compound	system	theory	remark	result
the reaction CH2C* → CHC* + H* on Co/Si-terminated CoSi(100)	-	rev-vdW-DF2	this method missed its lab check	activation barrier from the adsorbed reactant 0.84 eV
surface decomposition of SiF3* to SiF2* + F* on the Si termination of NiSi2(111)	-	optB88-vdW//rev-vdW-DF2	the same calculation in rev-vdW-DF2 missed its lab check	activation barrier from the adsorbed reactant 1.07 eV
CHOH* → COH* + H* on Mo(111)	-	RPBE//rev-vdW-DF2	-	activation barrier from the adsorbed reactant 0.50 eV
the reaction BCl2* → BCl* + Cl* on Rh(111)	-	rev-vdW-DF2	this method missed its lab check	activation barrier from the adsorbed reactant 0.19 eV
PO* → O* + P* on Al/Rh-terminated RhAl(110)	-	r2SCAN+rVV10//rev-vdW-DF2	the same calculation in rev-vdW-DF2 missed its lab check	activation barrier from the adsorbed reactant 0.64 eV
splitting of Ru(CO)4* into Ru(CO)3* and CO* on the (0001) face of ruthenium with preadsorbed hydrogen at 3.9 × 10¹⁴ cm⁻²	surface cell area 1.02 nm²	RPBE//rev-vdW-DF2	a ligand is bound by another atom than usual; an adsorbed state may be short-lived; the search may have missed a lower arrangement of the layer; an earlier saddle may be higher; the top lies below the separated reactants or products	activation barrier from the adsorbed reactant -0.13 eV
elementary step CH3CH2CC* → CH3CHCC* + H* at the Co/Si-terminated (110) surface of CoSi2	-	r2SCAN+rVV10//rev-vdW-DF2	the same calculation in rev-vdW-DF2 missed its lab check	activation barrier from the adsorbed reactant 0.88 eV
IrAl(110), Al/Ir-terminated: cyclo[CCCH2CHCHCHCHCH]* → cyclo[CCCH2CCHCHCHCH]* + H*	-	r2SCAN+rVV10//rev-vdW-DF2	the same calculation in rev-vdW-DF2 missed its lab check	activation barrier from the adsorbed reactant 1.23 eV
scission of surface-bound H2 to 2 surface-bound H atoms on the Si/Ti termination of Ti5Si3(0001)	-	RPBE//rev-vdW-DF2	the program warned about an electronic state; its magnetic state may differ from rev-vdW-DF2's; the saddle is mainly another motion than the bond's breaking	activation barrier from the adsorbed reactant 0.12 eV
AlHF2* → AlHF* + F* on Ir(111)	-	r2SCAN+rVV10//rev-vdW-DF2	the same calculation in rev-vdW-DF2 missed its lab check; a bond is so stretched that an adsorbate may be little more than its pieces; the barrier may be too low, as DFT didn't follow the whole path; the barrier may be far too high, as the path may not begin at the reactant's lowest pose	activation barrier from the adsorbed reactant 2.68 eV
the reaction CH3N(C)CH* → CH3NC* + CH* on W(110)	-	rev-vdW-DF2	this method missed its lab check	activation barrier from the adsorbed reactant 0.52 eV
formation of adsorbed EtCp and SiI3 from adsorbed cyclo[C(CH2CH3)(SiI3)CHCHCHCH] on CsCl-type RuSi(110) terminated by both ruthenium and silicon	-	optB88-vdW//rev-vdW-DF2	the same calculation in rev-vdW-DF2 missed its lab check; a lower path, on which other bonds change too, may exist; only an estimate, as no saddle converged	activation barrier from the adsorbed reactant 0.66 eV; energy of the transition state relative to the gas-phase reactant -0.81 eV
decomposition SiCl2* → SiCl* + Cl* over Ni-terminated δ-Ni2Si(100), indexed with b < a < c	-	rev-vdW-DF2	this method missed its lab check	activation barrier from the adsorbed reactant 0.10 eV; energy of the transition state relative to the gas-phase reactant -2.60 eV
the reaction Mo(NH2)(OH)* → Mo(NH2)* + OH* on Mo/N-terminated β-Mo2N(001)	-	RPBE//rev-vdW-DF2	the program warned about an electronic state	activation barrier from the adsorbed reactant 1.58 eV
the reaction Al(dmap)I* → AlI* + dmap* on Al/Ni-terminated NiAl(110)	dmap: 1-dimethylamino-2-propoxide	rev-vdW-DF2	this method missed its lab check	activation barrier from the adsorbed reactant 1.66 eV
surface decomposition of SiI3OH* to SiI2OH* + I* on the Si termination of Mo3Si(110)	-	RPBE//rev-vdW-DF2	the barrier may be too low, as DFT didn't follow the whole path	activation barrier from the adsorbed reactant 0.36 eV; energy of the transition state relative to the gas-phase reactant -0.39 eV
scission of surface-bound CH3N(C)CH2C into surface-bound CH3NC and CH2C on the Al/Co termination of CoAl(110)	-	optB88-vdW//rev-vdW-DF2	the same calculation in rev-vdW-DF2 missed its lab check	activation barrier from the adsorbed reactant 0.95 eV
SiCl2F* -> SiClF* + Cl* on PtSi(011) with Si termination, in the b < a < c setting	-	r2SCAN+rVV10//rev-vdW-DF2	the same calculation in rev-vdW-DF2 missed its lab check	activation barrier from the adsorbed reactant 0.43 eV
reaction Ti(CH3)(Cp)* → Ti(Cp)* + CH3* on N/Ti-terminated TiN(100)	-	r2SCAN+rVV10//rev-vdW-DF2	the same calculation in rev-vdW-DF2 missed its lab check; the saddle has no imaginary mode on a rigid slab	activation barrier from the adsorbed reactant 1.25 eV
scission of a ring bond in cyclo[C(CHC)CHCHCHCH]*, yielding CHCHC(CHC)CHCH*, on Co(0001)	-	r2SCAN+rVV10//rev-vdW-DF2	the same calculation in rev-vdW-DF2 missed its lab check; its magnetic state may differ from rev-vdW-DF2's	activation barrier from the adsorbed reactant 0.90 eV
Rh(CH2CHCH2)2(CH2CHCH)* → Rh(CH2CHCH2)2* + CH2CHCH* on Si-terminated RhSi(011) (MnP-type, b < a < c)	-	optB88-vdW//rev-vdW-DF2	the same calculation in rev-vdW-DF2 missed its lab check; the saddle has no imaginary mode on a rigid slab; the barrier may be too low, as DFT didn't follow the whole path	activation barrier from the adsorbed reactant 0.68 eV
SiF3N(CH3)2* → N(CH3)2* + SiF3* on Si-terminated C54-TiSi2(111)	-	rev-vdW-DF2	this method missed its lab check; the barrier may be too low, as DFT didn't follow the whole path; DFT didn't follow the whole path	activation barrier from the adsorbed reactant 0.62 eV; energy of the transition state relative to the gas-phase reactant 0.10 eV
CH3C(O)CHO* → CH3C(O)CO* + H* on Cu(111)	-	optB88-vdW//rev-vdW-DF2	the same calculation in rev-vdW-DF2 missed its lab check	activation barrier from the adsorbed reactant 1.12 eV; energy of the transition state relative to the gas-phase reactant -0.05 eV
surface decomposition of CH3CC* to CH2CC* + H* on the Al termination of Al3Ta(110)	-	rev-vdW-DF2	this method missed its lab check	activation barrier from the adsorbed reactant 1.35 eV